Calculated properties

[r2SCAN+rVV10] rhombohedral ordered Rb0.5Na0.5NbO3 in R3m: net magnetic moment μ = 0.0 Bohr magnetons per atom
[PBEsol with the coupling to phonons] tetragonal Nb2MoAl in P42/mmc: Sommerfeld coefficient = 29.06 mJ/(mol K²)
[r2SCAN with independent particles and HSE06's gap] hexagonal Ba3CuZnSb3 in P-6: absorption coefficient at 1550 nm = 0.19 per μm
[PBEsol, harmonic] tetragonal B2N in I-4m2: lowest non-acoustic phonon frequency at Γ using the PBEsol functional (negative values denote imaginary modes) = 602 cm^-1, highest Γ-point phonon frequency without LO-TO splitting (PBEsol) = 1133 cm^-1, lowest phonon frequency at cell-doubling q-points (PBEsol, negative if imaginary) = -238 cm^-1, most negative imaginary-mode wavenumber calculated with the PBEsol functional (0 if none) = -260 cm^-1, upper edge of the PBEsol phonon spectrum = 1133 cm^-1